DFT results

| Formula | Symmetry | Method | Remark | Energy of mixing ΔE_mix (reference states: MoPt2Se5Te and MoPt2S5Te, both in space group Cm) [meV atom⁻¹] |
|---|---|---|---|---|
| MoPt2SeS4Te | P1 | MACE-MPA-0 (machine-learned potential) | doubtful: it includes the strain energy of another functional's geometry | -8.867 |